Computed values

transition-state theory on HSE06-D3(BJ)//r²SCAN+rVV10 predicts that methanesulfonic acid adsorbed on amorphous SiO2 with a methylated surface, used as a model of SiOCH, having 2.8 Si-CH3 and 1.4 OH per square nanometer (cell footprint 1.45 nm²) (remark: not checked against measurements; one patch of a glass that a learned potential made; the slab may have a lower form) has an Arrhenius activation energy for molecular desorption (250 °C) of 0.96 eV, a log10 k_des (k_des in s⁻¹) for desorption of the intact molecule at 150 °C of 6.3, a log10 k_des (k_des in s⁻¹) for desorption of the intact molecule at 250 °C of 8.5, a log10 k_des (k_des in s⁻¹) for desorption of the intact molecule at 350 °C of 9.9 and a log10 k_des (k_des in s⁻¹) for desorption of the intact molecule at 450 °C of 11.0.